[SCAN] Si5C3Ge2 (space group P3m1): density of states within about 0.2 eV of the Fermi level = 0.157 states/eV per atom
[GGA-PBEsol] intermetallic CoNi (space group Pmma), pressure: 20 GPa: bulk modulus = 329 GPa